Simulation summary

compound	case	method	remark	reaction free energy at 25 °C [kJ/mol]
the aqueous reaction HF + SiF(OSiH3)3 → SiF2(OSiH3)2 + SiH3(OH)	undissociated molecules at 1 mol/L in pure water, no explicit solvent	DLPNO-CCSD(T)/CBS//B3LYP-D4 plus ωB97M-V/SMD solvation	checked against only a few measurements; the continuum hydrates HF too weakly	-23.1
transformation of HF plus SiH2(OH)(GeH3) into SiH2F(OH) plus GeH4 under aqueous conditions	undissociated molecules at 1 mol/L in pure water, no explicit solvent	LC-ωPBE-D3(BJ)/SMD//B3LYP-D4	checked against only a few measurements; the continuum hydrates HF too weakly	-126.2
transformation of HCl plus GeH2(GeH3)2 into GeH2Cl(GeH3) plus GeH4 under aqueous conditions	undissociated molecules at 1 mol/L in pure water, no explicit solvent	r2SCAN-D4/SMD//B3LYP-D4	checked against only a few measurements	-41.3
aq. reaction forming SiF(OH)2(OOH) plus Si(OH)4 from H2O2 plus Si(OH)3(OSiF(OH)2)	undissociated molecules at 1 mol/L in pure water, no explicit solvent	r2SCAN-D4/SMD//B3LYP-D4	checked against only a few measurements	29.2